First-principles data

formula  system  theory  remark  segregation energy relative to a substitutional site in bulk W (negative = favorable segregation) [eV]
F at the Σ13 (510)[001] symmetric tilt grain boundary in bcc W  substituting on the most open W site, one solute atom per 0.77 nm²  r2SCAN  this method missed its lab check; the solute relaxes over 1 Å off that site  -1.64